* interstitial Ge near the interface of HfO2/SiO2 on Si0.75Ge0.25(001) strained to Si, 1.4 Å into the amorphous SiO2 from interface 4, the lower (001) face of Si0.75Ge0.25 against SiO2, bonded to 3 O at charge +2, bonded to 1 H + 1 O + 2 Si at charge 0: TASK (remark: one site in one model; one charge is only metastable; its depth differs with its charge; the same calculation in HSE06 missed its lab check) trap energy ET − EV for the +2/+1 transition, with respect to the Si0.75Ge0.25 valence band -0.33 eV
* germanium vacancy close to the interface between SiO2 and Si0.75Ge0.25(001) strained to the Si lattice constant, Si0.75Ge0.25 side of interface 2, d = 6.1 Å, NN = 1 Ge + 3 Si: HISS (remark: one site in one model; a nearby site is lower; a lower state of another sort isn't counted; not converged with the cell's size; the same calculation in HSE06 missed its lab check) trap energy ET − EV for the 0/-1 transition, with respect to the Si0.75Ge0.25 valence band 0.66 eV, trap energy ET − EV for the -1/-2 transition, with respect to the Si0.75Ge0.25 valence band 1.06 eV